First-principles data

With PBEsol, we obtain for a (111)-oriented slab of Rh (about 11 Å thick, with Pd for the outermost Rh) an average nearest-neighbour interatomic distance of 2.651 angstrom, a vertical distance between the top and bottom atoms of 8.744 angstrom and a shortest interatomic distance between a substituted site and the remainder of the film of 2.725 angstrom.
With SevenNet-0 (machine-learned potential), we obtain for a (100)-oriented MnFe6 surface (C2/m, monoclinic) (8.9 Å film) a surface formation energy of 1.72 J/m^2.
With AM05, we obtain for a (110)-oriented FeCo2Ni3 surface (P4mm, tetragonal) (6.9 Å film) (remark: doubtful: it includes the strain energy of another functional's geometry) a surface formation energy of 3.01 J/m^2.
Calculations on Ti2VC3 (Immm) with GFN1-xTB (tight binding) yield a Hill shear modulus of 128.5 GPa, an E_Hill of 330.9 GPa, a max. Γ phonon freq. (computed cell) of 592.9 1/cm, a formation energy referenced to the Fm-3m phases of TiC and VC of -132.0 meV/atom, a Poisson's ratio (Voigt–Reuss–Hill average) of 0.287 and a polycrystalline P-wave velocity of 8.861 km s⁻¹.